Simulation summary

Q: What does GGA-PBEsol give for PdSb2 (palladium diantimonide) (C2/c)?
A: The shortest distance from Pd to its first shell of neighbours is 2.592 Å and the longest distance from Pd to its first shell of neighbours is 2.594 Å.

Task: estimate the GGA-PBE result for Pd4Au3Ag (C2/m).
Answer: shortest distance from Pd to its first shell of neighbours 2.846 Å and longest distance from Pd to its first shell of neighbours 2.882 Å

Task: estimate the GGA-PBE result for HfPtPd2Ge2 (P2/m).
Answer: shortest distance from Pd to its first shell of neighbours 2.547 Å and longest distance from Pd to its first shell of neighbours 3.229 Å